Calculated properties

TASK run on C vacancy near the interface of SiO2 on 4H-SiC(11-20), 0.8 Å into the 4H-SiC from interface 2, at a site bonded to 1 O + 3 Si (remark: one site in one model; one charge is only metastable; the same calculation in HSE06 missed its lab check) finished: ε(-1/-2) − E_VBM, 4H-SiC = 3.43 eV